DFT results

Within PBEsol, MgSnN2 (magnesium tin nitride) in P3m1, trigonal is found to have a Hill-averaged shear modulus GH of 56.69 GPa, a Hill-averaged Young's modulus of 147.2 GPa, a C11 of 214.6 GPa, a C12 of 94.67 GPa, a C13 of 70.87 GPa and a C33 of 198.0 GPa.

Within MACE-MPA-0 (machine-learned potential), Ga2AlN3 (gallium aluminum nitride) in P3m1, trigonal is found to have a Hill-averaged shear modulus GH of 100.5 GPa, a Hill-averaged Young's modulus of 249.8 GPa, a C11 of 329.1 GPa, a C12 of 93.37 GPa, a C13 of 60.49 GPa and a C33 of 369.3 GPa.

Within PBE+D3(BJ), rhombohedral Sb2Se3 in R-3m is found to have a Hill-averaged shear modulus GH of 26.40 GPa, a Hill-averaged Young's modulus of 65.12 GPa, a C11 of 93.91 GPa, a C12 of 24.82 GPa, a C13 of 25.01 GPa and a C33 of 47.46 GPa.

Within PET-MAD-S 1.6+D3(BJ) (machine-learned potential), TlGa3AlN5 (thallium gallium aluminum nitride) in R3m, rhombohedral is found to have a Hill-averaged shear modulus GH of 89.18 GPa, a Hill-averaged Young's modulus of 228.8 GPa, a C11 of 316.9 GPa, a C12 of 107.2 GPa, a C13 of 86.44 GPa and a C33 of 389.6 GPa.

olivine LiFeAsO4 in Pnma, orthorhombic was studied in PET-OMat-S (machine-learned potential) (remark: not the ground state), where its Hill-averaged shear modulus GH equals 38.07 GPa, its Hill-averaged Young's modulus equals 98.29 GPa, its ν_VRH equals 0.291, its polycrystalline P-wave velocity equals 5.608 km/s, its polycrystalline shear wave velocity equals 3.046 km/s and its θD^el equals 446.2 K.

tetragonal SrTiO3 in I4/mcm was studied in PBE, where its Hill-averaged shear modulus GH equals 89.92 GPa and its Hill-averaged Young's modulus equals 228.8 GPa. When SrTiO3 (Pm-3m) is measured, the Young's modulus is 267 GPa. When SrTiO3 (perovskite, Pm-3m) is measured, the shear modulus is 117 GPa (isotropic aggregate value).

Within GFN1-xTB (tight binding), ZnIn6GeN8 in P3m1, trigonal is found to have a Hill-averaged shear modulus GH of 26.87 GPa, a Hill-averaged Young's modulus of 71.90 GPa, a C11 of 112.1 GPa, a C12 of 55.94 GPa, a C13 of 51.63 GPa and a C33 of 123.5 GPa.

Within MACE-MPA-0 (machine-learned potential), Fe5CoPtNi intermetallic in P4/mmm, tetragonal is found to have a Hill-averaged shear modulus GH of 59.38 GPa, a Hill-averaged Young's modulus of 159.6 GPa, a C11 of 210.6 GPa, a C12 of 124.1 GPa, a C13 of 165.5 GPa and a C33 of 224.6 GPa.

Within PET-OMat-S (machine-learned potential), Co2Ag3Al intermetallic in P2/m, monoclinic is found to have a Hill-averaged shear modulus GH of 32.81 GPa, a Hill-averaged Young's modulus of 89.33 GPa, a ν_VRH of 0.361, a polycrystalline P-wave velocity of 4.160 km/s, a polycrystalline shear wave velocity of 1.939 km/s and a θD^el of 264.4 K.

Ni2Si5 (nickel silicide) in P4/mmm, tetragonal was studied in MACE-MPA-0 (machine-learned potential), where its Hill-averaged shear modulus GH equals 54.14 GPa, its Hill-averaged Young's modulus equals 142.3 GPa, its C11 equals 164.4 GPa, its C12 equals 95.68 GPa, its C13 equals 94.07 GPa and its C33 equals 285.1 GPa.

Within r2SCAN, Li3NbS4 in P-43m is found to have a Hill-averaged shear modulus GH of 6.92 GPa, a Hill-averaged Young's modulus of 17.30 GPa, a C11 of 31.91 GPa, a C12 of 1.38 GPa and a C44 of 3.81 GPa.

Hf2Ti3Mo3N8 (hafnium titanium molybdenum nitride) in Pm, monoclinic was studied in PET-MAD-S 1.6 (machine-learned potential), where its Hill-averaged shear modulus GH equals 117.9 GPa, its Hill-averaged Young's modulus equals 308.9 GPa, its ν_VRH equals 0.310, its polycrystalline P-wave velocity equals 6.887 km/s, its polycrystalline shear wave velocity equals 3.616 km/s and its θD^el equals 552.3 K.